Computed values

With HSE06@PBE, we obtain for SSeZn2 (space group P3m1) a calculated largest energy gap near the Fermi level of 2.619 eV and a calculated HOMO-LUMO energy gap ΔEHL of 2.619 eV.
Experiment gives Si0.5Ge0.5 (alloy, amorphous) an optical gap of 1.45 eV (film, hydrogenated a-Si,Ge:H, about 50 at.% Ge, glow discharge, Tauc plot). With GFN1-xTB (tight binding), we obtain for SiGe (space group Cm) a calculated largest energy gap near the Fermi level of 0.275 eV and a calculated HOMO-LUMO energy gap ΔEHL of 0.275 eV.